formula; space group; case; functional; result
rhombohedral LiReO₃; R3c, #161; neutral Li-on-Re antisite (Li(Re)), 40-atom cell; r2SCAN+SOC; density of states within about 0.4 eV of the Fermi level 0.322 states/eV per atom
monoclinic Zr₂Ti₃Ni₂; C2/m, #12; -; PET-OMat-S (machine-learned potential); formation energy -0.2 eV per atom
Y2Ir2O7; Fd-3m; -; DFT-r2SCAN; volume 12 Å³ per atom
rhombohedral RbNa₂Au₃BiSb; R3m, #160; -; SOGGA11; "transverse speed of sound in a polycrystal 1.348 km/s; elastic Debye temperature 144.6 K"
tetragonal Ba₉SrCa₂; P4/mmm, #123; neutral Ba-on-Ca antisite (Ba(Ca)), 24-atom cell; WC; density of states within about 0.4 eV of the Fermi level 1.075 states/eV per atom
Pt₂Al; -; film with its surfaces parallel to the (100) planes, about 11 Å thick, with Au for the outermost Pt; HISS; work function 4.6 eV
trigonal Y₂Pd₆P₃; P31m, #157; neutral P interstitial (Pᵢ), 33-atom cell, from the pure elements; PET-OMAD-S (machine-learned potential); formation energy -0.5 eV
La3InGa; Fmmm; -; DFT (LDA); volume 28 Å³ per atom